reaction Ru(PhEt)(chd)* → Ru(PhEt)* + chd* on Ru(0001) precovered with 0.6 PhEt per nm², 1.59 nm² cell, PhEt: ethylbenzene, chd: 1,3-cyclohexadiene
functional: r2SCAN+rVV10//rev-vdW-DF2
remark: the same calculation in rev-vdW-DF2 missed its lab check on clean surfaces' barriers; the barrier may be too high, as the path starts above the reactants' lowest state; the clean surface's value is doubtful; further bonds break past the saddle; it binds differently on the clean surface
change in apparent activation energy relative to the clean surface, both measured from the gas phase: 2.74 eV

scission of surface-bound Mo(PF3)6 into surface-bound Mo(PF3)5 and PF3 on Mo(110) predosed with I to 3.4 atoms/nm², slab cell with a surface area of 1.75 nm²
functional: r2SCAN+rVV10//rev-vdW-DF2
remark: the same calculation in rev-vdW-DF2 missed its lab check on clean surfaces' barriers; the barrier may be too high, as the path starts above the reactants' lowest state; only an estimate, as no saddle converged; it binds differently on the clean surface; the clean surface's cell may differ in width; the clean surface's value is doubtful
change in apparent activation energy relative to the clean surface, both measured from the gas phase: 0.87 eV